DFT results

Task: estimate the GGA-PBEsol result for Li<sub>3</sub>Sc [Pm-3m, #221] (remark: doubtful: the cell and its end members may not have kept one structure).
Answer: mixing enthalpy (reference states: Sc and Li, both in space group Fm-3m) 262.0 meV per atom